With AM05, we obtain for the (100) surface of CuZnAl4 (I422) (9.3 Å film) a work function of 3.96 eV.